We ran r2SCAN on the tetragonal K2NaN3H6 (112) surface (P42/m, No. 84) (2 H (out of NH4) termination above half a layer of K, NH2 (out of NH4) and N) and found that its surface energy σ is 0.2 J m⁻².